Calculated properties

Formula & Space group & System & Method & Remark & Result \\
\hline
zinc-blende HgSe & - & +3% [001]/[110] shear strain & GGA-PBEsol & - & strain energy E_s 1.734 meV/atom; tangential stress 0.661 GPa \\
In3Ga4P3Sb4 & #160 & +2.25% strain along the [0001] axis, no transverse cell relaxation & r²SCAN & - & strain energy E_s 5.164 meV/atom; stress along the uniaxial loading direction (positive for tension) 2.653 GPa \\
Hf2ZrVMn2Si4 & #8 & +2.4% strain along the [010] axis, no transverse cell relaxation & r²SCAN & - & strain energy E_s 7.106 meV/atom; stress along the uniaxial loading direction (positive for tension) 6.026 GPa \\
SrCaPb & #62 & +1.2% [010]/[001] shear strain & GGA-PBEsol & - & strain energy E_s 0.368 meV/atom; tangential stress 0.282 GPa \\
CsInBiH & P3m1 & +2% biaxial strain in the (0001) plane & GGA-PBEsol & - & strain energy E_s 3.981 meV/atom; mean biaxial stress (tension positive) 1.046 GPa \\
Ba2ScNbO6 & Amm2 & -4.5% biaxial strain in the (010) plane & GGA-PBEsol & - & strain energy E_s 59.29 meV/atom; mean biaxial stress (tension positive) -16.12 GPa \\
ordered CdSe0.5Te0.5 & #156 & +2% biaxial strain parallel to (11-20) & bond-order (force field) & - & strain energy E_s 5.221 meV/atom; mean biaxial stress (tension positive) 1.374 GPa \\
Ga3Al3As2Sb4 & #156 & -2.4% biaxial strain in (10-10), no Poisson relaxation & GGA-PBEsol & - & strain energy E_s 14.40 meV/atom; mean biaxial stress (tension positive) -3.666 GPa \\
Pb2MgCdSn2Se6 & C2 & -0.5% biaxial strain in the (010) plane & PET-OMat-S (machine-learned potential) & - & strain energy E_s 0.340 meV/atom; mean biaxial stress (tension positive) -0.410 GPa \\
Cs2UO2Cl4 & #12 & +1.5% biaxial strain parallel to (001) & LDA+U & - & strain energy E_s 1.018 meV/atom; mean biaxial stress (tension positive) 0.410 GPa \\
LaSc3Co4Ge2Si2 & #107 & -3% biaxial strain parallel to (001) & r²SCAN & - & strain energy E_s 18.35 meV/atom; mean biaxial stress (tension positive) -6.363 GPa \\
BaIrF6 & R-3m & +3% uniaxial strain along [11-20], other dimensions held & r²SCAN & doubtful & strain energy E_s 2.416 meV/atom \\
anti-ReO3 Cu3N & - & +1.8% [001]/[110] shear strain & GAM & - & strain energy E_s 0.211 meV/atom; tangential stress 0.240 GPa \\
CdHg3Zn3Te7 & #160 & -1.2% biaxial strain parallel to (0001) & Stillinger-Weber (force field) & - & strain energy E_s 2.393 meV/atom; mean biaxial stress (tension positive) -1.029 GPa \\
ordered HgSe0.8Te0.2 & #160 & +1.5% biaxial strain parallel to (0001) & r²SCAN & - & strain energy E_s 3.316 meV/atom; mean biaxial stress (tension positive) 1.162 GPa \\
C4H10Cl2N10Zn & C2/c & +1.2% biaxial strain in the (001) plane & r2SCAN+D3(BJ) & - & strain energy E_s 0.250 meV/atom; mean biaxial stress (tension positive) 0.281 GPa \\
ordered Hf0.6Ti0.4Se1.8Te0.2 & #156 & -4.5% [11-20] uniaxial strain & r2SCAN+D3(BJ) & - & strain energy E_s 19.06 meV/atom; stress along the uniaxial loading direction (positive for tension) -5.567 GPa \\
MgSc2S4 & Fd-3m & +3% uniaxial strain along [001], other dimensions held & GGA-PBEsol & - & strain energy E_s 5.395 meV/atom; stress along the uniaxial loading direction (positive for tension) 2.858 GPa \\
CrFe4Rh & #216 & +0.75% biaxial strain parallel to (001) & GGA-PBEsol & doubtful & strain energy E_s 1.404 meV/atom; mean biaxial stress (tension positive) 2.637 GPa \\
Ge-III & - & -0.5% biaxial strain parallel to (001) & r2SCAN+rVV10 & - & strain energy E_s 0.585 meV/atom; mean biaxial stress (tension positive) -0.903 GPa \\
V2MoSn & #40 & +1.5% biaxial strain in (010), no Poisson relaxation & PET-OMat-S (machine-learned potential) & - & strain energy E_s 8.192 meV/atom; mean biaxial stress (tension positive) 5.417 GPa \\
Au2GeSe3 & #36 & +1.5% biaxial strain parallel to (100) & SevenNet-l3i5+D3(BJ) (machine-learned potential) & - & strain energy E_s 1.365 meV/atom; mean biaxial stress (tension positive) 0.592 GPa \\
Cu2CdGeTe4 & I-42m & +2.4% biaxial strain in the (001) plane & GGA-PBEsol & - & strain energy E_s 5.531 meV/atom; mean biaxial stress (tension positive) 1.342 GPa \\
CoPSe & P21/c & +2.4% biaxial strain in the (100) plane, other dimensions held & HSE & doubtful: two programs disagree under PBEsol & strain energy E_s 18.37 meV/atom \\